formula & space group & functional & energy separation between the two highest valence bands [eV] \\
\hline
rubidium dimolybdate & #40 & r²SCAN & 0.00 \\
BiAcO$_{4}$ & #88 & r²SCAN & 0.00 \\
Ga$_{7}$InSb$_{8}$ & #216 & r²SCAN+rVV10 & 0.00 \\
GaCuSiSe$_{4}$ & #82 & r²SCAN & 0.00 \\
BaSrMgAsP & Cmc21 & r²SCAN+rVV10 & 0.01 \\
Na$_{2}$InCO$_{7}$P & #11 & r²SCAN & 0.00 \\
Fr2AgBr5 & I4mm & r²SCAN+rVV10 & 0.07 \\
beta-BiKSe$_{2}$ & - & r²SCAN+rVV10 & 0.37 \\